Q: What does vdW-DF2 give for CuZn (P4mm) (constrained to the MgCu lattice) (remark: doubtful)?
A: The electronic density of states near the Fermi level (within about 0.2 eV) is 0.304 states/eV per atom.